First-principles data

[r2SCAN meta-GGA] intermetallic Fe5Pd (P-3m1, trigonal): net magnetic moment μ = 2.4 Bohr magnetons per atom
[GGA-PBEsol] Tl2TeCl4I2 (I4/m, tetragonal): orientationally averaged effective hole mass (harmonic average) = 1.374 m_0, VRH shear modulus G = 6.73 GPa, E_Hill = 17.45 GPa, single-crystal elastic constant C11 = 23.96 GPa, single-crystal elastic constant C12 = 4.87 GPa
[vdW-DF-cx] bismuth indium chloride BiInCl6 (R-3, rhombohedral): V/N = 26 Å3/atom
[HSE06 hybrid DFT] ferroelectric lithium tantalate, [1-100] axis strained uniaxially by +1%: cell parameter a = 5.177 Å, c-axis length = 13.75 Å, density = 7.405 g/cm^3, average nearest-neighbor distance ⟨d_NN⟩ = 1.939 Å, shortest Ta–X distance (X in the first shell) = 1.910 Å, distance from tantalum to the furthest atom in its first coordination sphere = 2.076 Å; vs observed: unstrained LiTaO3 (R3c): density = 7.4 g/cm³ (single crystal); unstrained LiTaO3 (rhombohedral perovskite, R3c): a = 5.153, c = 13.78 Å
[GGA-PBEsol] intermetallic Ba2Au2Zn (C2/m, monoclinic), -0.8% isotropic strain within the (001) plane: V/N = 28 Å3/atom
[DFT-LDA] intermetallic NbPt2Co (P4/mmm, tetragonal) (remark: doubtful: it includes the strain energy of another functional's geometry): formation energy per atom = -0.5 eV/atom
[GGA-PBEsol] intermetallic Co2Pd2Cu (I4mm, tetragonal): V/N = 12 Å3/atom
[HSE06+BSE] gallium trichloride (GaCl3) (P-1, triclinic), 2 GPa: binding energy E_bind of the lowest momentum-direct exciton = 1.208 eV, energy of the lowest optically active exciton = 3.826 eV, n(589 nm) with excitonic effects = 1.948
[vdW-DF2] Ba2Sr4N3H3 (C2/m, monoclinic), +1.5% isotropic strain within the (010) plane: electron effective mass = 0.59 m_0
[OFR2] WSe2 (Pa-3), at 8 GPa (remark: doubtful: it includes the strain energy of another functional's geometry): enthalpy relative to the P-6m2 phase = 543.4 meV/atom
[HSE06 hybrid DFT] D022 niobium trialuminide (I4/mmm, tetragonal), -2% isotropic strain within the (110) plane: computed band gap = 0.0 eV; vs observed: unstrained NbAl3 (phase not stated): band gap = 0 eV (metallic, no gap)
[SevenNet-0 (machine-learned potential)] C15 Mg2Gd: formation energy per atom = -0.1 eV/atom
[rVV10] Sn2HgS3 (I4/mmm): single-crystal elastic constant C33 = 80.36 GPa, single-crystal elastic constant C44 = 10.34 GPa, Hill-averaged Poisson ratio = 0.356, longitudinal acoustic velocity (polycrystalline average) = 3.640 km s⁻¹, transverse sound velocity v_t of the polycrystalline aggregate = 1.721 km s⁻¹, Debye characteristic temperature from elastic data = 199.0 K
[MACE-MPA-0 (machine-learned potential)] lanthanum iron iridium silicide LaFeIrSi2 (I-4m2, tetragonal): single-crystal elastic constant C44 = 83.72 GPa, Hill-averaged Poisson ratio = 0.249, longitudinal acoustic velocity (polycrystalline average) = 5.269 km s⁻¹, transverse sound velocity v_t of the polycrystalline aggregate = 3.047 km s⁻¹, Debye characteristic temperature from elastic data = 391.3 K
[r2SCAN meta-GGA] lead rhodium fluoride PbRhF6 (R-3, rhombohedral), lattice fixed to that of SnRhF6: average nearest-neighbor distance ⟨d_NN⟩ = 1.984 Å, average Pb-site bond length (6 nearest neighbors) = 2.434 Å
[r2SCAN meta-GGA] UPd2Ge2 (I4/mmm): V/N = 18 Å3/atom